{"formula": "transition state of the gas-phase addition MoO2(acac)2 + HI → MoO(acac)2(OH)I", "case": "singlet path; acac: acetylacetonate", "xc": "ωB97X-D3(BJ)", "interatomic distance R(H-I) of the cleaving bond [angstrom]": 2.29, "MBO of the breaking H–I bond": 0.20, "r_Mo–I (forming bond) [angstrom]": 3.44, "BO_Mayer(Mo–I) of the forming bond": 0.46, "r_H–O (forming bond) [angstrom]": 1.01, "BO_Mayer(H–O) of the forming bond": 0.78}